| compound | symmetry | functional | result |
|---|---|---|---|
| triclinic AgTaSb2Te6 | P1, #1 | r²SCAN+rVV10 | volume 29.6 Å³ per atom |
| tetragonal barium lanthanum iron arsenide (BaLaFe4As4) | P4/mmm, #123 | r2SCAN | largest atomic moment 2.82 μB; magnetisation 0.00 T; size of the spin polarisation at Fermi level 0.00 %; lead of parallel spins over the best other order -137 meV per magnetic atom |
| orthorhombic YFe intermetallic | Pnma, #62 | PBEsol | shear modulus 35 GPa; Young's modulus 93 GPa |
| hexagonal YZrAsS5 | P6_3mc, #186 | r²SCAN+rVV10 | net moment 0.00 μB per atom |